Calculated properties

Rb2Pt (#194) by r²SCAN+rVV10 => magnetic moment per atom 0.00 μB/atom
Re4B3 (#62) by r²SCAN => crystal density 16.91 g/cm3, cohesive energy per atom 6.97 eV/atom, Fermi-level density of states 0.549 per eV per atom
Co3Sb4O6F6 (#217) by r²SCAN => crystal density 5.30 g/cm3, energy relative to the most stable decomposition products 17 meV per atom, cohesive energy per atom 4.25 eV/atom
Si2H2S3 (#114) by r²SCAN+D4 => atomic volume 18.6 Å³/atom
AgBaTeF (P4/nmm) by r²SCAN+rVV10 => crystal density 6.65 g/cm3, energy relative to the most stable decomposition products -57 meV per atom, cohesive energy per atom 4.41 eV/atom
Sr2Sn (#225) by r²SCAN+rVV10 => B 28 GPa, shear modulus of elasticity 18 GPa, Young modulus 44 GPa
Nb3N3Br2F (Pmmn) by r²SCAN+rVV10 => computed bandgap energy 0.00 eV
Mn2Fe6O11 (#1), transition: Curie by r²SCAN => energy of the disordered local moment (DLM) state above the ordered state 145 meV per spin, fraction of the local moment magnitude retained in the spin-disordered state 101 %, pressure change ΔP induced by magnetic disorder 2.2 GPa